AuAg2Sn4 (C2/m), -3% biaxial strain in the (001) plane by PBEsol → density of electronic states g(E) within roughly 0.2 eV on either side of the Fermi level 0.372 states/eV per atom, total energy per atom referenced to zero strain 11.65 meV per atom, average in-plane stress (σxx + σyy)/2 (tensile > 0) -2.285 GPa
LaRhSi2 (Cmcm), -1% uniaxial strain along [010] by r2SCAN-L → density of electronic states g(E) within roughly 0.2 eV on either side of the Fermi level 0.541 states/eV per atom
orthorhombic CoAuCu4 (Pmmm, no. 47) by PBEsol → density of electronic states g(E) within roughly 0.2 eV on either side of the Fermi level 0.723 states/eV per atom, electron spin polarization in an energy window around EF -60.43 %, highest spin moment of any atom 1.581 Bohr magnetons
Ti5In4Ga (P4/mmm), +1.5% uniaxial strain along [110] by r2SCAN-L → density of electronic states g(E) within roughly 0.2 eV on either side of the Fermi level 0.797 states/eV per atom
monoclinic TaTi2Se6 (C2/m, no. 12), on the lattice of TaSn2Se6 by HSE06+D3(BJ) → density of electronic states g(E) within roughly 0.2 eV on either side of the Fermi level 0.204 states/eV per atom, electron spin polarization in an energy window around EF 70.93 %, highest spin moment of any atom 0.395 Bohr magnetons
B1 LaSb by LDA → density of electronic states g(E) within roughly 0.2 eV on either side of the Fermi level 0.153 states/eV per atom, mean magnitude of the group velocity on the Fermi surface 4.860 10⁵ m/s
tetragonal Mo4Nb (I4/m, no. 87), on the lattice of Mo4Cr by PBEsol → density of electronic states g(E) within roughly 0.2 eV on either side of the Fermi level 0.506 states/eV per atom
Zr3Rh2Ga4 (P-6) by HSE06 → density of electronic states g(E) within roughly 0.2 eV on either side of the Fermi level 0.238 states/eV per atom